First-principles data

| crystal | space group | case | functional | result |
|---|---|---|---|---|
| δ1-molybdenum mononitride | - | - | DFT (PBE) | ⟨ρλ⟩ (orientational average) 5.595 10⁻¹⁶ Ω m²; resistivity–mean free path product in the basal plane 6.228 10⁻¹⁶ Ω m²; ρλ product along [001] 4.650 10⁻¹⁶ Ω m²; Poisson's ratio from the Hill-averaged bulk and shear moduli 0.289; polycrystalline longitudinal sound velocity 8.011 km/s; polycrystalline shear wave velocity 4.361 km/s |
| Ti₂Ag | #194 | - | DFT (PBE) | ⟨ρλ⟩ (orientational average) 11.64 10⁻¹⁶ Ω m²; resistivity–mean free path product in the basal plane 20.13 10⁻¹⁶ Ω m²; ρλ product along [001] 6.315 10⁻¹⁶ Ω m² |
| Co₃Fe | #164 | same cell size and shape as Co₃Al | DFT (PBE) | ⟨ρλ⟩ (orientational average) 7.470 10⁻¹⁶ Ω m²; resistivity–mean free path product in the basal plane 6.881 10⁻¹⁶ Ω m²; ρλ product along [001] 9.013 10⁻¹⁶ Ω m² |
| NiCo₂Al₃ | #164 | - | DFT (PBE) | ⟨ρλ⟩ (orientational average) 11.80 10⁻¹⁶ Ω m²; resistivity–mean free path product in the basal plane 11.84 10⁻¹⁶ Ω m²; ρλ product along [001] 11.71 10⁻¹⁶ Ω m² |